First-principles data

C15 Fe2Hf in Fd-3m, on the lattice of LuFe2; DFT-PBEsol; mean distance to the nearest neighbour 2.621 Å; mean distance from the Hf site to its 16 nearest neighbours 2.938 Å
cubic BTO, at 4 GPa, started as Pm-3m; DFT-r2SCAN; shear modulus (Hill average) 126.7 GPa; Young's modulus (Hill average) 313.4 GPa; elastic constant C11 347.0 GPa; elastic constant C12 124.5 GPa; elastic constant C44 138.1 GPa; vs observed: BaTiO3 (P4mm) at ambient pressure: shear modulus 37 GPa (298 K); BaTiO3 (cubic, Pm-3m) at ambient pressure: Young's modulus 120 GPa (ceramic, above Tc), C11 214 GPa, C12 140 GPa, C44 119 GPa
Ge3Hf2SnO9 in P3m1; DFT-PBEsol; density 6.729 g/cm³; mean distance to the nearest neighbour 2.000 Å; lattice constant a 5.731 Å; lattice constant c 7.266 Å; mean distance from the Ge site to its 3 nearest neighbours 1.998 Å
Ga5InAs6 in P3m1, -3% uniaxial strain along [0001]; MACE-MPA-0+D3(BJ) (machine-learned potential); lowest optical phonon at the zone centre (negative if imaginary) 31.05 cm⁻¹
L11 CuNi, -2% biaxial strain in the (0001) plane; DFT-PBEsol; volume 10.5 Å³/atom
SnSi6Ge7 in R3; vdW-DF2 (remark: doubtful: it includes the strain energy of another functional's geometry); energy of formation 0.14 eV/atom
FeCu2PtNi4 in P4mm; MACE-MPA-0 (machine-learned potential); elastic constant C44 108.3 GPa; Poisson's ratio (Hill average) 0.323; longitudinal speed of sound in a polycrystal 5.237 km/s; transverse speed of sound in a polycrystal 2.681 km/s; elastic Debye temperature 390.3 K
WC-type tantalum carbide in P-6m2; DFT (LDA); density of states within about 0.2 eV of the Fermi level 0.781 states/eV per atom; mean Fermi velocity 3.850 10⁵ m/s
In3PBi2 in P3m1; DFT-PBEsol (remark: without LO-TO splitting); top optical phonon 279 cm-1
Al6N5Sb in Cm; PET-OMat-S (machine-learned potential); energy of formation -0.85 eV/atom
Pt2GeSi in Pmn21, +3% biaxial strain in the (001) plane, other dimensions held; DFT-PBE; mean distance to the nearest neighbour 2.491 Å; shortest distance from Si to its first shell of neighbours 2.442 Å; longest distance from Si to its first shell of neighbours 2.743 Å
ordered Cd0.75Hg0.25Te in Pm, -3% uniaxial strain along [010]; SevenNet-0 (machine-learned potential); energy relative to the unstrained cell 2.822 meV/atom; uniaxial stress, positive in tension -0.785 GPa
GaAuIn2P4 in Pmm2, +2.4% biaxial strain in the (100) plane, other dimensions held; DFT-PBEsol; mean distance to the nearest neighbour 2.442 Å; shortest distance from Ga to its first shell of neighbours 2.403 Å; longest distance from Ga to its first shell of neighbours 2.420 Å
C15 Cu2Mg, -2.25% biaxial strain in the (111) plane; revPBE; calculated band gap 0.00 eV; vs observed: unstrained Cu2Mg (Fd-3m): band gap 0 eV (metallic, no gap)
AlGaPSb in R3m; PBE+D4; volume 24.2 Å³/atom
SnSiO4 in Cc; SevenNet-0 (machine-learned potential); volume 22.0 Å³/atom
Mn2ZrTiO6 in R3; DFT-PBE; calculated band gap 1.26 eV
RuBiO3 in R3c, +1% biaxial strain in the (11-20) plane; MACE-MPA-0 (machine-learned potential); volume 12.9 Å³/atom
Al3AsSb2 in I-4m2; DFT (LDA); mean electron mass 0.11 m_e
ordered Ge0.0625Si0.9375 in Amm2, -2.4% biaxial strain in the (010) plane; PET-OMAD-S (machine-learned potential); energy relative to the unstrained cell 12.70 meV/atom; mean in-plane stress, positive in tension -4.187 GPa
CoFeC2O6 in R-3, -1.6% biaxial strain in the (0001) plane; DFT (LDA); volume 8.7 Å³/atom
HfZrBa2O6 in P4/mmm; DFT-PBE; lowest optical phonon at the zone centre (negative if imaginary) 74.77 cm⁻¹; mean electronic relative permittivity 4.755; long-wavelength refractive index (mean over directions) 2.181; birefringence (extraordinary less ordinary index) 0.001
ordered W0.5Mo0.5Te2 in P-6m2, at 6 GPa; rev-vdW-DF2; mean electron mass 0.37 m_e
In4NPAs2 in R3m; LAK; density of states within about 0.2 eV of the Fermi level 0.076 states/eV per atom
SnC3O8 in C2/m; DFT (LDA); energy of formation -0.15 eV/atom
SnIn6Au2 in P-3m1, P3m1 order with 33% unlike pairs; DFT-r2SCAN; energy relative to the P-3m1 order with 33% unlike pairs -0.195 meV/atom
TiMo2HfO8 in P2/m, +0.5% uniaxial strain along [001]; SevenNet-l3i5 (machine-learned potential); volume 11.9 Å³/atom
Sn2PbC3 in P3m1, -3% uniaxial strain along [0001]; PBE+D3; energy relative to the unstrained cell 12.07 meV/atom; uniaxial stress, positive in tension -7.611 GPa
NdOI in P4/nmm, at 8 GPa; PBE+D3(BJ); lattice constant a 4.019 Å; lattice constant c 7.479 Å; density 7.893 g/cm³; mean distance to the nearest neighbour 2.618 Å; shortest distance from O to its first shell of neighbours 2.302 Å; longest distance from O to its first shell of neighbours 2.302 Å; vs observed: NdOI (PbFCl type, P4/nmm) at ambient pressure: a = 4.056, c = 9.183 Å
Fe4C in P-43m, on the lattice of Fe4N; AM05; net moment 1.66 μB/atom
NbBiSr2O6 in I4/m; mBJ; calculated smallest direct gap 2.689 eV
CrWVN3 in P3m1; WC; density of states within about 0.2 eV of the Fermi level 0.630 states/eV per atom